Simulation summary

| Compound | Symmetry | Functional | Remark | Result |
|---|---|---|---|---|
| Cr2 Mn1 O8 Ti1 | Cm | PET-OMat-S (machine-learned potential) | - | atomic volume 11.7 Å³ per atom |
| Ta2W2S7Se | Cm | MS1 | doubtful: it includes the strain energy of another functional's geometry | formation energy -0.84 eV per atom |